Computed values

Compound; Space group; System; Functional; Remark; Result
gaseous WCl5(SH); -; name: pentachloro(sulfanyl)tungsten; binary-encounter-Bethe (BEB) theory on Hartree-Fock orbitals with an ωB97M-V threshold; "not checked against measurements; Hartree-Fock's electronic state may differ from DFT's"; "electron-impact ionization rate coefficient (Maxwellian electrons, kT = 2 eV) 3.6e-16 m³/s; electron-impact ionization rate coefficient (Maxwellian electrons, kT = 3 eV) 3.5e-15 m³/s; electron-impact ionization rate coefficient (Maxwellian electrons, kT = 5 eV) 2.6e-14 m³/s; electron-impact ionization rate coefficient (Maxwellian electrons, kT = 10 eV) 1.5e-13 m³/s"
gas-phase reaction P(vinyl)3 → PH(vinyl)2 + C2H2; -; -; ωB97M(2)//PBE0-D3(BJ); not checked against measurements; activation enthalpy at 298 K (one step) 292.9 kJ/mol
adsorbed CoH(PF3)3 on Si-terminated CoSi2(111); -; -; optB88-vdW//rev-vdW-DF2; the same calculation in rev-vdW-DF2 missed its lab check; formation energy (against Co(s), HF(g), PH3(g) and H2(g)) -7.47 eV
cubic ScNi2Ga; Fm-3m, cubic; -; r²SCAN + Boltzmann transport; "this method missed its lab check; the phonons aren't converged"; "electron mean free path at 295 K, as ρλ over the phonon-limited resistivity 4.02 nm; current-weighted electron mean free path at 295 K 4.72 nm"
hexagonal Ru (ruthenium metal); P6_3/mmc, hexagonal; chlorine interstitial (Cl_i), another low-energy configuration, Cl with 4 neighboring Ru, 1.50 Å from the closest Ru site of the perfect crystal; r²SCAN; "not checked against measurements; the small cell strains the interstitial, raising its energy"; "relative energy (above r2SCAN's most stable site, which has Cl next to 6 Ru; without zero-point energy) 0.08 eV"
AlH3(N(CH3)3) adsorbed on Ir(111) precovered with 11.6 F per nm²; -; 1.03 nm² cell; RPBE//rev-vdW-DF2; "the same calculation in rev-vdW-DF2 missed its lab check on clean surfaces; it may split as it lands"; adsorption energy (negative if bound) -5.17 eV
the reaction HI* → H* + I* on Al/Ir-terminated IrAl(110); -; -; harmonic transition-state theory on rev-vdW-DF2; "this method missed its lab check on barriers; the saddle is mainly another motion than the bond's breaking"; "log10 of the forward rate constant in s⁻¹ (200 °C) 12.2; log10 of the forward rate constant in s⁻¹ (300 °C) 12.2; log10 of the forward rate constant in s⁻¹ (400 °C) 12.2; log10 of the backward rate constant in s⁻¹ (300 °C, per site at unit coverages) -3.5; log10 of the reaction probability per collision from the gas (300 °C) 0.0"
OH-terminated α-cristobalite SiO2(101) bearing 4.9 single Si–OH groups per square nanometer; -; "surface O atom (bonded to Si, and to Si of the adsorbate; 0.1 Å above the adsorbate-free surface's top heavy atom) beside the adsorbed product of the step O-H* + Si2Cl6 → O-Si(SiCl3)Cl2* + HCl (SiCl3 = trichlorosilyl), surface concentration Γ = 0.61 nm⁻²"; PBEsol ΔSCF on r²SCAN+rVV10 geometries; "its lab check passed, but had no case like this; the product may have lower forms"; "core-level O 1s binding energy (from the vacuum level of the adsorbate-free surface, calibrated to one measured line) 538.21 eV; core-level O 1s binding-energy shift (relative to the substrate's own line) 0.26 eV"
zinc-blende ZnS; -; H_i migration, path: the lowest for long-range travel, charge +1; r²SCAN; not checked against measurements; "migration barrier at a hydrostatic volume change of -1.5% 0.581 eV; migration barrier at a hydrostatic volume change of +1.5% 0.663 eV; migration barrier at +2% biaxial strain in the (001) plane in the most favourable orientation 0.636 eV; migration barrier at -1% strain under uniaxial stress along [110] in the most favourable orientation 0.570 eV; migration barrier at +1% strain under uniaxial stress along [110] in the most favourable orientation 0.636 eV"
OH-terminated amorphous HfO2 (6.7 OH nm⁻²); -; "tetrakis(ethylmethylamido)hafnium adsorbed on a full inhibitor layer of butanethiol (bound by BuSH + OH* → C4H9S* + H2O; 3.3 per nm²), less one molecule per cell,, cell footprint 1.19 nm²"; transition-state theory on HSE06-D3(BJ)//r²SCAN+rVV10; "not checked against measurements; one patch of a glass that a learned potential made; with estimated vibrations"; "Arrhenius activation energy of molecular desorption (250 °C) 1.13 eV; log10 of the rate constant of molecular desorption in s⁻¹ (150 °C) 6.9; log10 of the rate constant of molecular desorption in s⁻¹ (250 °C) 9.5; log10 of the rate constant of molecular desorption in s⁻¹ (350 °C) 11.3"
gas-phase reaction [Ti(NH2)4]2 → 2 Ti(NH2)4; -; -; a collision-limit estimate on ωB97M-V//PBE0-D3(BJ); "not checked against measurements; unsure, as CCSD(T) disagrees; at the collision or kT/h limit"; log10 of an upper bound on the high-pressure rate constant in s⁻¹ (400 °C) 13.1
Co; Fm-3m; -; r²SCAN on rescaled PBEsol geometries; not checked against measurements; bulk ballistic conductance per area at 300 K (along [001]) 1.26 ×10¹⁵ S/m²
N on O's site in amorphous In-Ga oxide (In:Ga = 1:2); -; at an O site originally bonded to Ga at 1.84 Å, Ga at 1.88 Å, In at 2.17 Å; HISS; "a learned potential made the glass; not checked against measurements, and a related check on crystals missed; one site in one model; includes a lasting rearrangement of the glass"; "transition level below conduction band (+1/-1) 1.12 eV; transition level above valence band (+1/-1) 2.61 eV"
gaseous Zr(NCO)(OMe)3; -; name: (isocyanato)trimethoxozirconium; binary-encounter-Bethe (BEB) theory on Hartree-Fock orbitals with an ωB97M-V threshold; "not checked against measurements; Hartree-Fock's electronic state may differ from DFT's"; "peak total electron-impact ionization cross section 20.4 Å²; electron energy at the peak of the ionization cross section 88 eV"
amorphous In-Ga-Zn oxide (In:Ga:Zn = 10:1:1); -; "In atom (bonded to 6 O; 2.53 Å from the defect) at interstitial H (charge -1; as a hydroxyl; nearest metals In at 2.4 Å, In at 2.5 Å, In at 2.5 Å, In at 2.6 Å and In at 3.1 Å)"; LAK on r²SCAN geometries; "such values missed their lab check, which had only other elements; a learned potential made the glass; it may ionize in a larger cell; metals trap two of the electrons, and in HSE06 such forms are almost never as stable as charge +1; includes a lasting rearrangement of the glass"; quadrupole coupling C_Q of ¹¹⁵In -159 MHz
amorphous Al2O3 on amorphous SiO2; -; "Si atom (bonded to 3 O at 1.62 to 1.63 Å and 1 Si at 2.31 Å; 1.5 Å from the defect's centre; 1.0 Å into the amorphous SiO2 from the interface) at an O vacancy (charge 0; 1.7 Å into the amorphous SiO2 from the interface) in a stack"; r²SCAN ΔSCF on HSE06 geometries; "atoms' shifts narrowly missed their lab check; one small model of the interface; the frozen core made Si's shifts 12% too large in test molecules"; core-level Si 2p binding-energy shift (relative to the mean line inside the amorphous SiO2 without the defect) -1.24 eV